{"formula": "YVFe10Co", "sg": "Imm2", "xc": "r2SCAN meta-GGA", "site moments (Y) [μB]": -0.36, "site moments (V) [μB]": -1.91, "site moments (Co) [μB]": 1.85}
{"formula": "CsCr(AsO4)2", "sg": "C2/m", "xc": "r2SCAN+U", "site moments (Cr) [μB]": 1.19}
{"formula": "Hf4MnRu3", "sg": "Pmmm", "xc": "r2SCAN meta-GGA", "site moments (Mn) [μB]": 0.17}
{"formula": "RbVCl5", "sg": "Imm2", "xc": "r2SCAN+U+rVV10", "site moments (V) [μB]": 0.94}
{"formula": "CrRu6Ga5", "sg": "Cmmm", "xc": "r2SCAN meta-GGA", "site moments (Cr) [μB]": 2.51}
{"formula": "Na3Cr2TiTe6", "sg": "C2/m", "xc": "r2SCAN+rVV10", "site moments (Cr) [μB]": 3.22, "site moments (Ti) [μB]": 0.93}
{"formula": "Co2Ga3", "sg": "P-3m1", "xc": "r2SCAN meta-GGA", "site moments (Co) [μB]": 0.71}
{"formula": "ZrWFe4", "sg": "F-43m", "xc": "r2SCAN meta-GGA", "site moments (Zr) [μB]": -0.27, "site moments (W) [μB]": 0.08, "site moments (Fe) [μB]": 2.54}
{"formula": "ordered Zr0.5Ti0.5Cu", "sg": "Fm-3m", "xc": "r2SCAN meta-GGA", "site moments (Zr) [μB]": 0.26, "site moments (Ti) [μB]": 0.92, "site moments (Cu) [μB]": 0.09}
{"formula": "Ti12PtIn3", "sg": "P4/mmm", "xc": "r2SCAN meta-GGA", "site moments (Pt) [μB]": 0.09}
{"formula": "Mn2FeGaO6", "sg": "P1", "xc": "r2SCAN+U", "site moments (Fe) [μB]": -3.90}
{"formula": "La2YSi2", "sg": "P4/mbm", "xc": "r2SCAN meta-GGA", "site moments (La) [μB]": 0.07, "site moments (Y) [μB]": 0.11}